DFT results

Mo3Co2Cu3 (R32), on the lattice of Mo3Rh2Cu3 by DFT-r2SCAN => calculated band gap E_g 0.0 eV
N8 Sn5 Zr1 (R-3m, rhombohedral) by PET-OMat-S (machine-learned potential) => volume 14 A^3/atom
Au1 Cd1 F5 (P-1, triclinic), -2.25% biaxial strain in the (001) plane, other dimensions held by GLLB-SC => calculated minimum direct energy gap 3.887 eV
Fe1 O6 Ru1 Sr1 (P-31m, trigonal) by SevenNet-0 (machine-learned potential) => isotropic shear modulus μ (Hill approximation) 19.05 GPa, modulus of elasticity (Hill average) 51.43 GPa, highest Γ-point phonon frequency of the simulation cell 547.5 cm-1, relative energy vs. P312 ordering 75.78 meV per atom, Poisson's ratio ν_H in the Hill approximation 0.349, aggregate compressional wave velocity V_P 4.236 km/s
Al2 Cu1 Ni1 (Imm2, orthorhombic), +1% biaxial strain in the (001) plane by MS-B86bl => DOS within ~0.2 eV of E_F 0.389 states/eV per atom, mean Fermi velocity ⟨v_F⟩ 6.575 10⁵ m/s
As4 B1 Ga3 (P3m1, trigonal) by SCAN (remark: doubtful: the gap is so narrow that the bands may be crossed or inverted) => calculated minimum direct energy gap 0.085 eV
Cu5 Ga1 Zn2 (I4/mmm, tetragonal), +2.4% uniaxial strain along [110] by DFT-r2SCAN => volume 12 A^3/atom
Cu2 O2 Sr1 (I41/amd, tetragonal) by DD-r2SCANH => calculated minimum direct energy gap 3.496 eV [expt.: band gap = 3.3 eV (298 K)]
Pb7SnS6Se2 (C2/m) by PET-OMAD-S (machine-learned potential) => volume 26 A^3/atom
Sb4 Te3 (R-3m, rhombohedral) by LDA+SOC => heat of formation -0.1 eV/atom
Li2 Nb1 Se4 V1 (P-6m2, hexagonal) by DFT (LDA) => harmonic mean of the directional hole effective masses 0.976 m_0
antiperovskite Ca3SnO, -1.5% biaxial strain in the (110) plane by PBE0 => calculated minimum direct energy gap 0.973 eV
Co1 Mo1 Ta6 W4 (Imm2, orthorhombic) by DFT-HSE06 => heat of formation -0.1 eV/atom
N6 Sc8 Zr1 (R-3, rhombohedral) by DFT-HSE06 => DOS within ~0.4 eV of E_F 0.264 states/eV per atom
O4 Se2 V3 (P3m1, trigonal) by rVV10 => volume 13 A^3/atom
Al1 As1 In1 P1 (P3m1, trigonal) by DFT-PBEsol => calculated minimum direct energy gap 0.781 eV
Al2 Br1 I1 (C2/m, monoclinic), on the lattice of Ga2IBr by vdW-DF-C09 => harmonic mean of the directional hole effective masses 0.290 m_0
Cd5PbS3Se3 (P3m1) by rev-vdW-DF2 => harmonic mean of the directional hole effective masses 0.394 m_0
Ba2 Ca1 O6 Ta1 (C2/m, monoclinic), -1% biaxial strain in the (001) plane by DFT-r2SCAN => lattice parameter a 10.31 Å, b 5.944 Å, c lattice constant 6.069 Å, ρ_calc 6.434 g/cm3, nearest-neighbor distance averaged over all atoms 2.167 Å, minimum first-shell distance around Ta 1.986 Å
Nb2 Sn3 Te10 (C2/m, monoclinic) by optB88-vdW (remark: doubtful: it includes the strain energy of another functional's geometry) => heat of formation -0.2 eV/atom
Al1 Ni3 (Cmmm, orthorhombic) by DFT-r2SCAN => speed of sound (shear waves, polycrystal) 3.066 km/s, Debye temperature from elastic constants 460.8 K [expt.: Al1 Ni3 (Cu3Au type, Pm-3m): Debye temperature = 467 K (calorimetric, from fit at 10 to 15 K)]
Al3 Ga3 S6 Se2 Te1 (Cm, monoclinic), +3% biaxial strain in the (001) plane by DFT-PBEsol => effective mass of electrons 0.22 m_0
Cl1 Eu1 H1 (P4/nmm, tetragonal), +1% uniaxial strain along [110] by PBEsol+U => highest spin moment of any atom 6.778 μB
rock-salt HfN (Fm-3m) by DFT-PBEsol => DOS within ~0.2 eV of E_F 0.303 states/eV per atom, mean Fermi velocity ⟨v_F⟩ 10.91 10⁵ m/s
orthorhombic ZnSiN2, +4.5% shear strain between [001] and [100] by DFT-HSE06 => calculated minimum direct energy gap 5.126 eV, harmonic mean of the directional hole effective masses 1.128 m_0, E(ε) − E(0) 6.674 meV per atom, tangential stress 4.606 GPa
ScMnFe2C (P4/mmm) by PBEsol+SOC => DOS within ~0.2 eV of E_F 1.066 states/eV per atom, highest spin moment of any atom 1.640 μB, magnitude of the largest atomic orbital magnetic moment 0.042 μB
Ir2Co3Ag (P3m1) by DFT-r2SCAN => calculated band gap E_g 0.0 eV
tialite (Al2TiO5), +2.4% biaxial strain in the (001) plane by DFT-PBEsol => volume 10 A^3/atom
C3H5N9 (P-1, triclinic), +3% biaxial strain in the (001) plane by HSE06+D3 => d_max from N to its first coordination shell 1.438 Å, lattice strain Δd/d_0 of the (001) planes -2.629 %
As1 Ga1 In1 P1 (Cm, monoclinic), +1% uniaxial strain along [001] by MACE-MPA-0 (machine-learned potential) => E(ε) − E(0) 0.611 meV per atom, axial stress under uniaxial loading (tensile positive) 0.775 GPa
As5 Ga1 In4 (I-4, tetragonal) by DFT-PBEsol => heat of formation -0.2 eV/atom
C8H9NTe (P-1, triclinic) by G0W0+BSE => binding energy E_b of the lowest-energy direct exciton 1.437 eV